A film with its surfaces parallel to the (100) planes of Co-Pd compound Co₄Pd₃ (about 10 Å thick ({211} on the underlying cubic axes), with Ir for the outermost Pd) was studied in DFT (LDA), where its computed band gap equals 0.00 eV.
The (101̄0) face of ZrTaC₂ (zirconium tantalum carbide) (space group R3̄m, #166) (3.7 Å film) was studied in DFT-PBEsol, where its surface energy equals 3.13 J/m².
A freestanding sheet of Sb₂Se₃ (space group Pnma, #62) (1 layer) was studied in PBE+D3 (remark: doubtful: it includes the strain energy of another functional's geometry), where its energy of formation equals -0.14 eV per atom.
the Ti-Cu-Al compound Ti₂CuAl (space group Pmmm, #47) was studied in DFT-PBE, where its density of states within about 0.4 eV of the Fermi level equals 0.945 states/eV per atom.